1. CuFeSiO4 (Imma): r²SCAN+U volume 10.0 A^3/atom
2. RbZnInP2 (C2/m): r²SCAN volume 25.2 A^3/atom
3. VFe2B2 (Pmmn): r²SCAN volume 9.3 A^3/atom
4. W10C9 (R-3m): r²SCAN volume 10.7 A^3/atom
5. RbTaOF4 (C2): r²SCAN+rVV10 volume 15.4 A^3/atom
6. KBaMo2O6 (F-43m): PBE+U volume 13.4 A^3/atom
7. CoPd2 (Immm): GGA-PBE volume 14.1 A^3/atom
8. NaSi2O4(OH) (P21): r²SCAN+rVV10 volume 12.2 A^3/atom